First-principles data

- cubic PdSe2, neutral Pd on the Se site, 24-atom cell, Pd-rich growth conditions: PBE formation energy E_f 0.38 eV
- TiSn3S8 (R-3m), neutral vacant Sn site, relative to the pure elements, supercell of 24 atoms: PBE formation energy E_f 1.76 eV
- ordered Sn0.5Ge0.5O (P4/nmm), neutral H interstitial, in-plane strain: -0.75% biaxial, plane: (001), cell size: 32 atoms, μi = μi(pure element): r2SCAN+rVV10 (remark: doubtful: it includes the strain energy of another functional's geometry) formation energy E_f 1.24 eV
- PtSeTe (P3m1), neutral Te vacancy, 27-atom cell, from the pure elements: vdW-DF-C09 (remark: doubtful: it includes the strain energy of another functional's geometry) formation energy E_f 2.54 eV
- Hf2S2SeTe (P3m1), neutral Hf vacancy (6-fold site), 24-atom cell, from the pure elements: rev-vdW-DF2 (remark: doubtful: it includes the strain energy of another functional's geometry) formation energy E_f 6.47 eV
- antifluorite Li2Se (Fm-3m), neutral Se vacancy, 48-atom cell, Se-rich: PET-OMAD-S (machine-learned potential) formation energy E_f 4.50 eV
- InGa2Sb3 (I-4m2), neutral vacant Ga site, relative to the pure elements, supercell of 30 atoms: PBEsol formation energy E_f 2.01 eV
- α-Si3N4 (P31c), neutral N vacancy (site 3 of 4), 28-atom cell, N-rich: PET-OMat-S (machine-learned potential) formation energy E_f 5.02 eV